## PtNiB2 [Pmn21]
r2SCAN+rVV10 results
N(E) within ~0.2 eV of EF: 0.344 states/eV per atom

## SrCuO2 [Cmcm], +2.4% shear strain between [010] and [001]
vdW-DF-cx results
N(E) within ~0.2 eV of EF: 0.174 states/eV per atom
elastic strain energy: 1.921 meV/atom
shear component of the stress tensor: 1.797 GPa

## NbWB [No. 63]
r2SCAN+SOC results
N(E) within ~0.2 eV of EF: 0.288 states/eV per atom

## Mg2LuAg [No. 216], in the unit cell of Mg2LaAg
DFT (PBEsol) results
N(E) within ~0.2 eV of EF: 0.689 states/eV per atom
average electron speed at the Fermi level: 5.284 10⁵ m/s
ħω_p (directional average): 4.914 eV
orientationally averaged ρλ figure of merit: 12.90 10⁻¹⁶ Ω m²